Calculated properties

With dielectric-dependent range-separated hybrid r2SCAN, we obtain for W_Se in free-standing monolayer 2H-WSe2 under 2% biaxial tensile strain (remark: such values missed their lab check) a transition level above valence band (0/-1) of 1.66 eV, a transition level below conduction band (0/-1) of 0.63 eV and a transition level relative to the vacuum level (0/-1) of -4.19 eV.

With DD-PBE0, we obtain for Cl_O in amorphous In-Ga-Zn-O (In:Ga:Zn = 1:4:1) (O site originally coordinated by three Ga at 1.83, 1.92 and 2.15 Å, Fermi level at the CBM, relative to ½Cl2 and ½O2) (remark: a learned potential made the glass; not checked against measurements; one site in one model; includes a lasting rearrangement of the glass) a formation energy (charge -1) of 3.15 eV.

Calculations on the gas-phase dissociation Hf(NMe2)(OH) → Hf(NMe2) + OH with PBE0-D3(BJ)//ωB97X-D3(BJ) (remark: not checked against measurements) yield a bond dissociation energy at 0 K of 5.48 eV.

With PBEsol on r2SCAN geometries, we obtain for Ru_Ta substitutional defect in amorphous Cu50Ta50 (average over sites) (remark: not checked against measurements; a learned potential made the glass; only 2 sites gave a value) a substitution energy (against bulk Ru and bulk Ta) of -0.43 eV.

With RPBE//rev-vdW-DF2, we obtain for the reaction Al(CH3O)I2* → AlI2* + CH3O* on Al-terminated Al3Ta(110) (remark: this method puts whole depositions too far uphill) a reaction energy (each species adsorbed separately) of 0.62 eV.

With ωB97M(2)//PBE0-D3(BJ), we obtain for the gas-phase reaction Nb(OMe)5 + H2O → Nb(OH)(OMe)4 + MeOH (remark: not checked against measurements) a reaction enthalpy at 298 K of 7.1 kJ/mol.

With G0W0@PBEsol on r2SCAN+rVV10 geometries, we obtain for the perovskite compound KTaO3 ((001) film at +2% biaxial strain, space group Amm2) (remark: not checked against measurements) a calculated band gap of 4.17 eV.

Calculations on Sb on Si's site next to interstitial H in diamond cubic Si [Fd-3m] (in its lowest form at each charge) with DD-r2SCAN (remark: the pair may not be bound) yield a relaxation volume (charge +2, Fermi level at the valence band top) of 21.0 Å³, a relaxation volume (charge +2, Fermi level at the conduction band bottom) of 15.6 Å³, a slope of the formation energy with tensile biaxial strain in the (001) plane (charge +2, Fermi level at the valence band top, minimum over orientations) of -166 meV/%, a slope of the formation energy with tensile biaxial strain in the (001) plane (charge +2, Fermi level at the valence band top, maximum over orientations) of -161 meV/%, a slope of the formation energy with tensile strain under uniaxial stress along [110] (charge +2, Fermi level at the valence band top, minimum over orientations) of -94 meV/% and a slope of the formation energy with tensile strain under uniaxial stress along [110] (charge +2, Fermi level at the valence band top, maximum over orientations) of -62 meV/%.

Calculations on the gas-phase dissociation Al(nPr)Cl2 → AlCl2 + nPr with r2SCAN-D4//ωB97X-D3(BJ) (remark: not checked against measurements) yield a bond dissociation energy at 0 K of 3.07 eV.

Calculations on C at the symmetric Σ7 [-111] tilt grain boundary on the (321) plane in bcc Mo (substitutional at a Mo site 0.9 Å from the GB plane, one solute per 0.93 nm²) with r2SCAN (remark: this method missed its lab check; the solute relaxes over 1 Å off that site) yield a segregation energy from an interstitial site in bulk Mo (negative if bound) of -0.45 eV.

Calculations on the band of the antisymmetric C-H stretch of CH3 bonded to N (the higher in wavenumber of 2 such; 2 modes per cell) at the reacting site after the step O-H* + SiMe2(NMe2)2 → O-SiMe2(NMe2)* + HNMe2 on hydroxylated monoclinic HfO2(-111), with 2.3 terminal OH and 2.3 bridging OH per nm² (1.3 nm² cell) with r2SCAN+rVV10 (remark: such values missed their lab check in r2SCAN+rVV10; the product may have lower forms) yield a harmonic wavenumber of the band's lowest mode of 3127 cm-1 and a harmonic wavenumber of the band's highest mode of 3135 cm-1.

Calculations on Fe_i in gallium mononitride (charge +3, spin 5/2, about C3v symmetry, nucleus: Ga with 4 N at 1.93 to 1.99 Å, 3.87 Å from the atom with the most spin, mean of 3 alike) with HSE06 yield a quadrupole coupling eQVzz/h of ⁶⁹Ga of 12.8 MHz, a field-gradient asymmetry η of 0.65, a net spin on the atom (in its Voronoi cell) of 0.001 electrons, a net s spin on the atom (in its PAW sphere) of -0.001 electrons, a net p spin on the atom (in its PAW sphere) of 0.001 electrons and a net d spin on the atom (in its PAW sphere) of 0.001 electrons.

Calculations on Si3Ge (P-4m2) containing 1.5×10²¹ cm⁻³ of substitutional P_Ge (12.5% of the Ge sublattice) (ordered alloy phase, periodic dopants in the neutral charge state, undoped r2SCAN lattice vectors, spin-orbit effects omitted) with TASK on r2SCAN geometries (remark: not checked against measurements) yield a shift of the valence band edge on doping (aligned at the host's cores) of -0.127 eV, a spectral weight kept by the valence band edge of 96 %, a share of the valence band edge on P of 2.5 %, a shift of the conduction band edge on doping (aligned at the host's cores) of -0.174 eV, a spectral weight kept by the conduction band edge of 97 % and a share of the conduction band edge on P of 7.8 %.

Calculations on a Zn atom (bonded to 5 O at 1.97 to 2.13 Å) in amorphous In-Ga-Zn-O (In:Ga:Zn = 3:1:1) (pristine, quenched model 2) with r2SCAN with semicore states (remark: such values missed their lab check; a learned potential made the glass) yield a quadrupole coupling C_Q of ⁶⁷Zn of 22.7 MHz.

With PBEsol (partly with r2SCAN force constants) + T-matrix and Boltzmann transport, we obtain for As_Ga in gallium monophosphide (net charge +2 per defect, number density 1 x 10^20/cm^3, scattering by free charge carriers excluded) (remark: the same calculation in r2SCAN missed its lab check on dopants that give free carriers; the defect's scattering is probably a little low) a lattice thermal conductivity at 300 K (with only the defect's force-constant change) of 72.9 W/(m K).

With HSE06, we obtain for Sb_Si in 4H-carborundum (Wyckoff site 2b, CN = 4 (C), d_avg = 1.89 Å, elemental reservoirs) (remark: not checked against measurements) a formation energy with Fermi level in mid gap of 3.59 eV, a most stable charge with Fermi level in mid gap of 1 e and a formation energy with Fermi level at valence band top (charge +1) of 2.02 eV.

With PBEsol, we obtain for rutile-phase TiO2 containing 4 In in place of Ti and 2 vacant O sites per 8 formula units (lowest arrangement found, stress-free, space group Imma, the ideal rutile cell's axes a ≤ b) (remark: the same calculation in r2SCAN+rVV10 missed its lab check; the rutile cell is probably only metastable; undoped rutile TiO2 comes out much too soft) a soft-mode frequency along a of 147 cm-1, a soft-mode frequency along b of 147 cm-1, a soft-mode frequency along c of 86 cm-1, a soft-mode share of the ionic permittivity along a of 0.17, a soft-mode share of the ionic permittivity along b of 0.17 and a soft-mode share of the ionic permittivity along c of 0.21.

With ωB97X-D3(BJ), we obtain for gaseous MoO2ClI (name: chloroiododioxomolybdenum) a Mo-O distance (center to ligand) of 1.657 Å, a Mo-Cl distance of 2.243 Å, a Mo-I distance of 2.571 Å, a Cl-Mo-I angle of 111 degrees, a Cl-Mo-O angle of 110 degrees and a I-Mo-O angle of 109 degrees.

Calculations on an ordered monolayer of the thiol C12H23F3S (R-SH → RS* + H*, R = 12,12,12-trifluorododecyl, H* on a surface anion) on clean (101) facet of anatase-phase TiO2 (coverage 3.88 molecules nm⁻², 3 per surface cell) with rev-vdW-DF2 (remark: not checked against measurements; protons moved, so the layer isn't quite the equation's product) yield a reaction energy per molecule (from the uncoated surface and the gas, negative if favourable) of -1.69 eV and a reaction energy per area (from the uncoated surface and the gas, negative if favourable) of -6.5 eV/nm².

Calculations on the atomic H adsorbate on the Al-terminated Al3Ti (110) facet (H areal density 1.4 nm⁻², minimum-energy site) with rev-vdW-DF2 (remark: this method missed its lab check on pure metals) yield an adsorption energy (H taken from gaseous ½ H2, negative if exothermic) of -0.16 eV.

Calculations on a surface Ru atom (bonded to 9 Ru, and to N of the adsorbate; 1.2 Å below the adsorbate-free surface's top heavy atom) beside intact adsorbed BuNH2 on Ru(0001) with a quarter monolayer of atomic oxygen adsorbed at hcp hollows in a (2×2) arrangement (adsorbed at a surface density of 0.99 × 10¹⁴ per cm²) with r2SCAN on r2SCAN+rVV10 geometries yield a Bader charge of Ru (ground state) of 0.14 e and a Bader charge of Ru (with the core hole, counting its charge) of -0.16 e.

With r2SCAN, we obtain for a Zn atom (bonded to 5 O; 3.99 Å from the defect) at interstitial H (charge -1; as H on metal; nearest metals Zn at 1.8 Å, Zn at 1.9 Å, In at 2.1 Å, Zn at 2.9 Å and Zn at 3.0 Å) in a-In-Zn-O (cation ratio In:Zn = 1:3) (remark: such values missed their lab check; a learned potential made the glass; usually not the lowest form at this charge) a quadrupole coupling C_Q of ⁶⁷Zn of -21.2 MHz and a field-gradient asymmetry η of 0.53.

Calculations on wet-chemical oxidation of the Ge-H bond in GeH(GeH3)2-H (cluster model for Ge) with an aqueous H2O2 solution (single-step oxidation in 1 M etchant, 2 extra water molecules treated explicitly) with ωB97M-V/C-PCM//B3LYP-D4 (remark: this method missed its lab check; probably too high, as this functional overestimates saddles with a long O-O bond) yield a Gibbs energy of the transition state relative to the separated reactants (Ge-O forms, H-O forms, Ge-H breaks, O-O breaks and 3 H transfers, 25 °C) of 168.3 kJ/mol.

With r2SCAN on HSE06 geometries, we obtain for V_B in zinc-blende boron nitride (charge -1, spin 1, about Cs symmetry, nucleus: B with 4 N at 1.49 to 1.58 Å, 3.06 Å from the atom with the most spin) (remark: in a test radical the isotropic part was over 25% off the all-electron value) an isotropic ¹¹B hyperfine coupling a of -6.33 MHz and an axial ¹¹B hyperfine coupling b (A∥ = a + 2b) of 0.75 MHz.